PBE0-D3(BJ) on r2SCAN+rVV10 geometries run on amorphous MgSiO3 network, reaction Mg-O + HCl → Mg-Cl + H-O of one molecule with one Mg-O bond, at one 1.91 Å bond picked for a low transition state, with the attacked Mg bonded to 5 O, and the leaving O to 1 Si and 2 Mg at angles of 88° and 170° to the bond (remark: a learned potential made the glass; the molecule falls apart with no barrier; the attacked bond doesn't fully break) finished: theoretical E_g(Γ) of the product cell = 6.45 eV